First-principles data

- SiC3 [No. 9]: DFT-PBEsol (remark: doubtful: it includes the strain energy of another functional's geometry) alloy formation energy referenced to the Ia-3 phases of silicon and carbon 62.61 meV/atom
- carborundum (SiC) [No. 45]: DFT-PBE alloy formation energy referenced to the Ia-3 phases of silicon and carbon 3.650 meV/atom